DFT results

PBEsol (partly with r2SCAN force constants) + T-matrix and Boltzmann transport gives Al-site Zr in zinc-blende AlP (defect charge +1, conc. 1E20 cm-3, temp. 300 K, relaxation-time approx., w/o free-carrier scattering) (remark: the same calculation in r2SCAN missed its lab check on dopants that give free carriers; the defect's scattering is probably a little low; from a small supercell, whose images affect the defect strongly) a phonon frequency at 50% thermal conductivity accumulation of 3.0 THz and a phonon mean-free-path threshold below which 50% of heat conduction occurs of 83 nm.

r2SCAN+rVV10 predicts that the etch reaction LaF3(s) + H2(g) → LaHF2(g) + HF(g) of bulk LaF3 crystal in P-3c1 has an overall ΔE per removed atom of 7.08 eV.

HSE06 on r2SCAN geometries predicts that a Zn atom (bonded to 4 O; 3.33 Å from the defect) at interstitial H (charge -1; as H on metal; nearest metals Zn at 1.7 Å, Zn at 1.7 Å, Zn at 1.8 Å, In at 2.9 Å and Zn at 3.3 Å) in amorphous In-Ga-Zn oxide (In:Ga:Zn = 5:1:6) (remark: such values missed their lab check; a learned potential made the glass; usually not the lowest form at this charge; includes a lasting rearrangement of the glass; the sign means little, as η is near 1) has a ⁶⁷Zn quadrupole coupling constant (C_Q) of 17.8 MHz.

ωB97M-V//ωB97X-D3(BJ) predicts that the gas-phase dissociation ZrF(NMe2)⁺ → Zr(NMe2)⁺ (rearranged) + F (remark: not checked against measurements) has a dissociation energy at 0 K of 6.34 eV.

LDA on r2SCAN+rVV10 geometries predicts that a shorted MIM capacitor with a wurtzite GaN(0001) dielectric and W(110) electrodes (8 cation planes thick, bcc W strained to fit the film, single domain) (remark: the same calculation in HSE06 missed its lab check; an interface reacted; a band edge is near the Fermi level in r2SCAN+rVV10, so carriers may spill into the film; in GaN, electron barriers came out too high and hole barriers too low) has an electron barrier Φe at the interface with negative bound polarization charge of 0.13 eV, an electron SBH at the interface on the head side of the polarization vector of 1.08 eV, a hole Schottky barrier height with polarization pointing away from the interface of 1.82 eV and a hole barrier height for polarization directed toward the interface of 0.87 eV.

transition-state theory on HSE06-D3(BJ)//r2SCAN+rVV10 gives the reaction HfCp(NMe2)3 → Hf(C5H5)(NMe2)2* + NMe2* (opening one of the surface's Si-O bonds; HfCp(NMe2)3 = (cyclopentadienyl)tris(dimethylamido)hafnium) on dried amorphous SiO2, with strained, exposed Si and 1.4 free OH per nm² (1.45 nm² cell, gas at 10 Pa) (remark: r2SCAN+rVV10 missed its lab check on sticking probabilities; a lower path may exist; an unconfirmed saddle; one patch of a glass that a learned potential made; the slab has a lower form; with estimated vibrations) a log10 of the backward rate constant (s⁻¹) at 250 °C of -3.6 and a base-10 logarithm of the reactive sticking coefficient, 250 °C of 0.0.

r2SCAN+rVV10 predicts that the reaction Si2H5* + H* → SiH2* + SiH4(g) (elimination from an adsorbed fragment; the group's SiH3 leaves with the other site's H, and its Si atom bonds to that site) at two bonded surface atoms (Si-Si2H5 and Si-H) on Si(110) with all other surface sites terminated by H (in-plane supercell area of 1.25 nm²) has a TS bond length of the new Si-H bond of 1.58 Å, a Si-Si distance at the transition state (a bond that the reaction forms) of 2.80 Å, a Si-Si distance at the transition state (a bond that the reaction breaks) of 2.97 Å, a saddle-point distance R(Si···H) of the bond broken in the reaction of 1.72 Å and a lower limit of the transition-state imaginary vibrational frequency of 379 cm-1.

scalar-relativistic r2SCAN gives the isolated neutral Mn–Ga diatomic system (best candidate found for the electronic ground state) a HOMO energy at 2 Å of -4.07 eV and a HOMO energy at 2.2 Å of -4.15 eV.